Simulation summary

Calculations on Ba2La3Cr3Ti2O15 [Cmmm] with r²SCAN+U yield a c-axis hole effective mass of 3.3 m0 and a hole effective mass along a of 5.6 m0.
Calculations on C3H5NS2 [P-1, No. 2] with r²SCAN+rVV10 yield a hole effective mass at 16° from [1−11] of 1.0 m0, a hole effective mass at 10° from [1−1−1] of 1.1 m0 and a hole effective mass at 16° from [110] of 3.7 m0.
With r²SCAN+rVV10, we obtain for C4H9CaCl2N3O11 [P-1, No. 2] a hole effective mass at 8° from [101] of 4.5 m0 and a hole effective mass at 15° from [10−1] of 17 m0.
Calculations on ZnHfTeO6 [P-31c, No. 163] with DFT (r2SCAN) yield a m_h (∥ ab) of 8.3 m0 and a c-axis hole effective mass of 2.5 m0.
Calculations on SrSnSe2 [R-3m, No. 166] with r²SCAN+rVV10 yield a m_h (∥ ab) of 0.42 m0 and a c-axis hole effective mass of 0.34 m0.
Calculations on Ba3In2NpO9 [P-3m1, No. 164] with DFT (r2SCAN) yield a m_h (∥ ab) of 4.5 m0 and a c-axis hole effective mass of 30 m0.
With r²SCAN+rVV10, we obtain for K2LiCdBr5 [Cmc21, No. 36] a hole effective mass along a of 1.5 m0 and a c-axis hole effective mass of 8.7 m0.
With r²SCAN+rVV10, we obtain for Cs8I3Br5 [R-3m, No. 166] a m_h (∥ ab) of 5.3 m0 and a c-axis hole effective mass of 15 m0.
With DFT (r2SCAN), we obtain for yttrium(III) selenite (Y2(SeO3)3) [P-1, No. 2] a hole effective mass at 19° from the normal to the ac plane of 2.1 m0, a hole effective mass at 16° from the a axis of 5.7 m0 and a hole effective mass at 12° from the c* axis of 9.5 m0.
With r²SCAN+rVV10, we obtain for La7FeBr12 [R-3] a c-axis hole effective mass of 2.5 m0.
With DFT (r2SCAN), we obtain for BaTh2NpN5 [Immm, No. 71] a c-axis hole effective mass of 0.92 m0, a hole effective mass along a of 3.1 m0 and a hole eff. mass (b direction) of 6.1 m0.
Calculations on Ra4SrH10 [R-3m, No. 166] with DFT (r2SCAN) yield a m_h (∥ ab) of 0.69 m0 and a c-axis hole effective mass of 5.4 m0.
Calculations on Tl2Rh2SnO6 [C2/m, No. 12] with DFT (r2SCAN) yield a hole eff. mass (b direction) of 2.6 m0, a hole effective mass at 7° from [10−1] of 4.3 m0 and a hole effective mass at 19° from [101] of 4.9 m0.
With r²SCAN+rVV10, we obtain for K2HgReCl8 [P2/m, No. 10] a hole effective mass at 19° from the normal to the bc plane of 8.8 m0 and a hole band mass in a direction inclined at 19° to [001] of 31 m0.
With r²SCAN+U, we obtain for CoMnO3 [R-3, No. 148] a m_h (∥ ab) of 2.5 m0 and a c-axis hole effective mass of 6.7 m0.
Calculations on Cs3KAu2O [Immm, No. 71] with DFT (r2SCAN) yield a hole eff. mass (b direction) of 0.38 m0 and a hole effective mass along a of 21 m0.